DFT results

Calculations on a monolayer of SnS-type SnGeTe2 whose upper sublayer holds Ge and Te and whose lower sublayer holds Sn and Te (uniform polarization reversal, lattice kept fixed, s = all-atom arc length along the path) with r2SCAN+rVV10 (remark: not checked against measurements) yield an E(s = 0.08 Å) − E(s = 0) of 10.4 meV per 4-atom cell, an E(s = 0.18 Å) − E(s = 0) of 36.9 meV per 4-atom cell, an E(s = 0.27 Å) − E(s = 0) of 64.0 meV per 4-atom cell, an E(s = 0.38 Å) − E(s = 0) of 85.2 meV per 4-atom cell and an E(s = 0.48 Å) − E(s = 0) of 90.7 meV per 4-atom cell.